A Li-for-C substitution in 4H-SiC (4H polytype, quasi-cubic (k) C site, charge +1, Li relaxed off the site, like an interstitial beside a vacancy, no free-carrier scattering, 1e20 defects/cm³) was studied in HSE06 (partly with r2SCAN force constants) + T-matrix and Boltzmann transport (remark: the same calculation in r2SCAN missed its lab check on dopants that give free carriers; the defect's scattering is probably a little low; from a small supercell, whose images affect the defect strongly), where its phonon thermal conductivity normal to the c-axis at room temperature equals 156 W m-1 K-1 and its c-axis lattice thermal conductivity κL at room temperature equals 142 W m-1 K-1.

A Rh-for-Ga substitution in beta-Ga₂O₃ (octahedral Ga site, neutral, 1e20 defects/cm³, averaged over directions) was studied in r2SCAN + T-matrix and Boltzmann transport (remark: this method missed its lab check), where its κL (300 K, defect mass perturbation only) equals 18.3 W m-1 K-1 and its κ_lat at room temperature with the defect modeled as a pure force-constant perturbation equals 18.0 W m-1 K-1.

Within r2SCAN + T-matrix and Boltzmann transport, Ni on In's site in zinc-blende InP in F-43m (charge -1, 2 unpaired electrons, no free-carrier scattering, 1e20 defects/cm³) (remark: this method missed its lab check on dopants that give free carriers; leaves out scattering by the defect's spin or reorientation) is found to have a κL (300 K, defect mass perturbation only) of 42.4 W m-1 K-1.

Within PBEsol (partly with r2SCAN force constants) + T-matrix and Boltzmann transport, Ru on Al's site in wurtzite AlN in P63mc (charge -2, 3 unpaired electrons, no free-carrier scattering, 1e20 defects/cm³, averaged over directions) (remark: the same calculation in r2SCAN missed its lab check on dopants that give free carriers; leaves out scattering by the defect's spin or reorientation) is found to have a κL (300 K, defect mass perturbation only) of 140 W m-1 K-1.

The Fe interstitial in β-Si₃N₄ (neutral, 2 unpaired electrons, 1e20 defects/cm³, averaged over directions) was studied in r2SCAN + T-matrix and Boltzmann transport (remark: this method missed its lab check; leaves out scattering by the defect's spin or reorientation; may not be converged in the phonon mesh; this method makes the pure crystal's conductivity far too high; rough, as an atom is too loosely held to be harmonic), where its lattice thermal conductivity at room temperature with defect scattering from force-constant changes only (defect mass neglected) equals 124 W m-1 K-1.

Within r2SCAN + T-matrix and Boltzmann transport, a Cr-for-Al substitution in α-Al₂O₃ (charge -1, 4 unpaired electrons, no free-carrier scattering, 1e20 defects/cm³) (remark: this method missed its lab check on dopants that give free carriers; the defect's scattering is probably a little low; leaves out scattering by the defect's spin or reorientation) is found to have a phonon thermal conductivity normal to the c-axis at room temperature of 28.5 W m-1 K-1 and a c-axis lattice thermal conductivity κL at room temperature of 29.5 W m-1 K-1.

B on Zr's site in monoclinic ZrO2 in P21/c (charge -1, B relaxed off the site, like an interstitial beside a vacancy, no free-carrier scattering, 1e20 defects/cm³, axes a < b < c) was studied in HSE06 (partly with r2SCAN force constants) + T-matrix and Boltzmann transport (remark: the same calculation in r2SCAN missed its lab check on dopants that give free carriers; the defect's scattering is probably a little low; the host's anharmonic force constants fit less well than usual), where its b-axis lattice thermal conductivity κ_lat at room temperature equals 9.09 W m-1 K-1.

The C interstitial in MgO in #225 (charge +4, no free-carrier scattering, 1e20 defects/cm³) was studied in HSE06 (partly with r2SCAN force constants) + T-matrix and Boltzmann transport (remark: the same calculation in r2SCAN missed its lab check on dopants that give free carriers; the defect's scattering is probably a little low), where its lattice thermal conductivity (T = 300 K, boundary mean free path Λb = 20 nm) equals 13.3 W m-1 K-1, its lattice thermal conductivity (T = 300 K, boundary mean free path Λb = 100 nm) equals 19.1 W m-1 K-1 and its lattice thermal conductivity (T = 300 K, boundary mean free path Λb = 1000 nm) equals 25.5 W m-1 K-1.